DFT results

## an O vacancy in amorphous In-W oxide (In:W = 5:1), Fermi level at the conduction band minimum, against ½O2
DFT-r2SCAN results
remark: a learned potential made the glass; not checked against measurements; single trapped electrons weren't searched, and may be lower in hybrids
standard deviation over sites of the formation energy (charge +2): 0.53 eV

## interstitial chlorine in amorphous indium gallium zinc oxide (In:Ga:Zn = 5:1:6), EF at the CBM, referenced to ½Cl2
DFT-HSE06 results
remark: a learned potential made the glass; not checked against measurements
standard deviation over sites of the formation energy (charge -1): 0.29 eV

## O-site vacancy in amorphous quaternary In–Mg–Zn–O, In:Mg:Zn = 3:1:2, EF at the CBM, referenced to ½O2
HISS results
remark: a learned potential made the glass; not checked against measurements; some of its traps are shallow in r2SCAN, and may ionise in a larger cell
standard deviation over sites of the formation energy (charge 0): 0.48 eV

## interstitial H in amorphous In-Sn-Zn oxide (In:Sn:Zn = 3:1:2), Fermi level at the conduction band minimum, against ½H2
HSE06 (relaxed in HSE06) results
remark: a learned potential made the glass; not checked against measurements
standard deviation over sites of the formation energy (charge +1): 0.17 eV
standard deviation over sites of the formation energy (charge -1, counting only the hydride at -1): 0.23 eV

## Cl dopant at the O site of amorphous In-Zn-O with cation ratio In:Zn = 1:5, EF = EC, with ½Cl2 and ½O2 as reference states
DFT-r2SCAN results
remark: a learned potential made the glass; not checked against measurements; some sites trap no further electrons
standard deviation over sites of the formation energy (charge +1): 0.32 eV

## Cl occupying the oxygen site in amorphous 2:3:1 In-Ga-Zn oxide, EF = EC, with ½Cl2 and ½O2 as reference states
DD-PBE0 results
remark: a learned potential made the glass; not checked against measurements
standard deviation over sites of the formation energy (charge +1): 0.35 eV

## an O vacancy in amorphous In-Sc oxide (In:Sc = 5:1), Fermi level at the conduction band minimum, against ½O2
DFT-HSE06 results
remark: a learned potential made the glass; not checked against measurements
standard deviation over sites of the formation energy (charge +2): 0.71 eV

## N dopant at the O site of amorphous In-Ga-O with cation ratio In:Ga = 1:5, EF = EC, with ½N2 and ½O2 as reference states
HISS results
remark: a learned potential made the glass; not checked against measurements, and a related check on crystals missed; a single hole may be bound too weakly
standard deviation over sites of the formation energy (charge 0): 0.22 eV

## F dopant at the O site of amorphous In-Zn-O with cation ratio In:Zn = 1:1, EF = EC, with ½F2 and ½O2 as reference states
HSE06 (relaxed in HSE06) results
remark: a learned potential made the glass; not checked against measurements; some sites trap no further electrons
standard deviation over sites of the formation energy (charge +1): 0.30 eV

## interstitial chlorine in amorphous gallium zinc oxide (Ga:Zn = 1:5), EF at the CBM, referenced to ½Cl2
DFT-HSE06 results
remark: a learned potential made the glass; not checked against measurements
standard deviation over sites of the formation energy (charge -1): 0.38 eV

## Cl dopant at the O site of amorphous Ga-Zn-O with cation ratio Ga:Zn = 1:2, EF = EC, with ½Cl2 and ½O2 as reference states
DFT-r2SCAN results
remark: a learned potential made the glass; not checked against measurements; some of its traps are shallow in r2SCAN, and may ionise in a larger cell
standard deviation over sites of the formation energy (charge -1): 0.59 eV

## interstitial H in amorphous In2O3 (in cells of 150 atoms), Fermi level at the conduction band minimum, against ½H2
DD-PBE0 results
remark: a learned potential made the glass; not checked against measurements
standard deviation over sites of the formation energy (charge +1): 0.26 eV
standard deviation over sites of the formation energy (charge -1, counting only the hydride at -1): 0.38 eV